Q: What does r2SCAN linear response give for intermetallic FeCoIr₂ in #25 (transition: Néel)?
A: The mean-field T_N from linear-response exchange constants is 1489 K, the Weiss constant θ from linear-response Jij is 394 K, the magnon band width W_mag (linear-response method) is 483 meV and the spin-wave velocity vsw from linear-response theory is 63.8 km/s.

Task: estimate the r2SCAN linear response, mean field result for FeGaAs₂ (iron gallium arsenide) in #122.
Answer: mean-field T_N from linear-response exchange constants 984 K

Task: estimate the r2SCAN linear response, mean field result for Ni₂MnSe₃ (nickel manganese selenide) in #193.
Answer: mean-field T_N from linear-response exchange constants 733 K

Task: estimate the r2SCAN linear response, mean field result for H₃OCoBr₃ in #161 (transition: Néel).
Answer: mean-field T_N from linear-response exchange constants 317 K

Q: What does r2SCAN linear response, mean field give for TlFeSe₂ (thallium iron selenide) in #12 (transition: Néel)?
A: The mean-field T_N from linear-response exchange constants is 1921 K.

Task: estimate the r2SCAN linear response result for FeK₂IO₆ in #166 (transition: Néel).
Answer: mean-field T_N from linear-response exchange constants 163 K and Weiss constant θ from linear-response Jij -361 K

Q: What does r2SCAN linear response, mean field give for Sr2CrO3 in Immm (transition: Néel)?
A: The mean-field T_N from linear-response exchange constants is 706 K.

Task: estimate the r2SCAN linear response, mean field result for BaNiF4 in Cmc21.
Answer: mean-field T_N from linear-response exchange constants 173 K

Task: estimate the PBE linear response, mean field result for Na₃Li₂Mn₆P₆ (sodium lithium manganese phosphide) in #35 (transition: Néel).
Answer: mean-field T_N from linear-response exchange constants 907 K

Task: estimate the r2SCAN linear response, mean field result for CoFeF₆ (cobalt iron fluoride) in #14.
Answer: mean-field T_N from linear-response exchange constants 601 K

Task: estimate the r2SCAN linear response, mean field result for barium monoferrite in #36.
Answer: mean-field T_N from linear-response exchange constants 1562 K

Task: estimate the r2SCAN linear response result for K₂AgFeF₆ (potassium silver iron fluoride) in #225 (transition: Néel).
Answer: mean-field T_N from linear-response exchange constants 19 K and Weiss constant θ from linear-response Jij -57 K

Q: What does PBE+U linear response, mean field give for CsCoO₂ (cesium cobalt oxide) in #5 (transition: Néel)?
A: The mean-field T_N from linear-response exchange constants is 1099 K.

Q: What does r2SCAN linear response, mean field give for Cs₄Li₂RuP₄ (cesium lithium ruthenium phosphide) in #111?
A: The mean-field T_N from linear-response exchange constants is 187 K.

Q: What does r2SCAN+U linear response give for TiMoBr₆ (titanium molybdenum bromide) in #84 (transition: Néel)?
A: The mean-field T_N from linear-response exchange constants is 458 K, the Weiss constant θ from linear-response Jij is -180 K and the magnon band width W_mag (linear-response method) is 307 meV.

Task: estimate the r2SCAN linear response, mean field result for CsTiCl₄ (cesium titanium chloride) in #123.
Answer: mean-field T_N from linear-response exchange constants 131 K

Q: What does r2SCAN linear response, mean field give for MnCuP (manganese copper phosphide) in #129?
A: The mean-field T_N from linear-response exchange constants is 1378 K.

Q: What does PBE linear response, mean field give for alpha-MnSe in Fm-3m (transition: Néel)?
A: The mean-field T_N from linear-response exchange constants is 248 K.

Task: estimate the r2SCAN linear response, mean field result for Tl₂AlCrF₆ (thallium aluminum chromium fluoride) in #139 (transition: Néel).
Answer: mean-field T_N from linear-response exchange constants 57 K

Task: estimate the r2SCAN linear response, mean field result for LiVCl₃ (lithium vanadium chloride) in #182 (transition: Néel).
Answer: mean-field T_N from linear-response exchange constants 495 K

Task: estimate the r2SCAN linear response, mean field result for MgMn₄Te₅ (magnesium manganese telluride) in #63 (transition: Néel).
Answer: mean-field T_N from linear-response exchange constants 459 K

Q: What does r2SCAN linear response, mean field give for SrCuO2 in P42/mmc?
A: The mean-field T_N from linear-response exchange constants is 431 K.

Task: estimate the r2SCAN linear response, mean field result for CsFeSnS3 in Cmcm.
Answer: mean-field T_N from linear-response exchange constants 675 K

Q: What does r2SCAN linear response, mean field give for vanadium monoxide in #12 (transition: Néel)?
A: The mean-field T_N from linear-response exchange constants is 1378 K.

Task: estimate the r2SCAN linear response, mean field result for LaWO₃ (lanthanum tungsten oxide) in #167.
Answer: mean-field T_N from linear-response exchange constants 1081 K

Q: What does PBE+U linear response, mean field give for vanadium phosphorus trisulfide in #148 (transition: Néel)?
A: The mean-field T_N from linear-response exchange constants is 660 K.

Q: What does r2SCAN linear response, mean field give for Cs₂FeO₅P in #9 (transition: Néel)?
A: The mean-field T_N from linear-response exchange constants is 1071 K.

Q: What does r2SCAN linear response, mean field give for Ni₃PdO₄ (nickel palladium oxide) in #221?
A: The mean-field T_N from linear-response exchange constants is 1103 K.

Task: estimate the r2SCAN linear response, mean field result for Li₂CrF₄ (lithium chromium fluoride) in #12 (transition: Néel).
Answer: mean-field T_N from linear-response exchange constants 765 K

Task: estimate the r2SCAN linear response, mean field result for gamma-lithium iron(III) oxide.
Answer: mean-field T_N from linear-response exchange constants 716 K

Q: What does r2SCAN linear response give for CuFeO₅As in #15 (transition: Néel)?
A: The mean-field T_N from linear-response exchange constants is 318 K, the Weiss constant θ from linear-response Jij is -252 K, the magnon band width W_mag (linear-response method) is 133 meV and the spin-wave velocity vsw from linear-response theory is 21.4 km/s.

Task: estimate the r2SCAN linear response, mean field result for Mn₂SnS₄ (manganese tin sulfide) in #65 (transition: Néel).
Answer: mean-field T_N from linear-response exchange constants 244 K